Calculated properties

compound; symmetry; system; method; remark; formation energy from the elements [eV/atom]
LiGe2As3; Imm2; -; GGA-PBEsol; -; -0.11
BaLaTi2N5; P4/mmm; -; r²SCAN; -; -1.34
Ba2PdNiSb2; P-6m2; -; WC; doubtful: it includes the strain energy of another functional's geometry; -0.74
Ni2PdAuSn2; P4/nmm; -; rMS-RPBEl; doubtful: it includes the strain energy of another functional's geometry; -0.23
MgCd5S6; C222; -; r²SCAN; -; -0.94
W5S6; P-31c; -; SevenNet-l3i5 (machine-learned potential); -; -0.14
Zr3PtPdNiCd3; P-62m; -; r²SCAN; -; -0.50
Zr2S3Se; Fmm2; -; HSE06+D3(BJ); -; -1.52
NbSi2C3; P3m1; -; SevenNet-0 (machine-learned potential); -; -0.14
Hf2PdSb3; P-4m2; -; HSE; -; -0.62
Cs3RbS2; P-4m2; -; optB88-vdW; -; -1.23
ZrRuFeAl; F-43m; -; r²SCAN; -; -0.42
CoP2O6; P-31m; -; WC; "not the ground state; doubtful: it includes the strain energy of another functional's geometry"; -1.74
MnPt6Ni; P4/mmm; -; HSE; doubtful: it includes the strain energy of another functional's geometry; -0.39
TiHfTaSe6; P3m1; -; LDA; -; -1.09
Te2I; C2/m; -; HSE06+D3(BJ); -; -0.18
InBi2Se4; R-3m; -; r²SCAN; doubtful: it includes the strain energy of another functional's geometry; -0.43
YC; P-6m2; -; RPA@r2SCAN; -; 0.25
TiV2Cr; Immm; -; RPA@r2SCAN; -; 0.02
SrMoSe3; Pm-3m; -; HSE; -; -0.70
HfSnSSe3; -; freestanding sheet; r²SCAN; -; -0.97
MgCu2GeSe4; I-4; -; HSE; -; -0.63
Ba4Hf3Te10; I4/mmm; -; r²SCAN; -; -1.39
Sr3Mg2Ag2Bi4; P-3m1; -; LDA; doubtful: it includes the strain energy of another functional's geometry; -0.63
Li6AsSb; P-6m2; -; r²SCAN; -; -0.76
Tl2NbSCl5; I4mm; -; BLYP; -; -1.34
CaPbGe2O6; Fm-3m; -; MACE-MPA-0 (machine-learned potential); -; -1.87
Cu7Ru; Fm-3m; -; optB88-vdW; doubtful: it includes the strain energy of another functional's geometry; 0.16
Cu7AuIn; Imm2; -; BLYP; doubtful: it includes the strain energy of another functional's geometry; 0.08
Y6MoO12; R-3; -; r²SCAN; -; -3.57
Y3NiAg2; P4/mmm; -; r²SCAN; -; -0.34
Hf2SnV2Te10; P-3m1; -; GGA-PBEsol; doubtful: it includes the strain energy of another functional's geometry; -0.54